DFT results

Calculations on Zn5S4Se [R3m] with MACE-MPA-0 (machine-learned potential) yield a heat of formation of -0.79 eV per atom.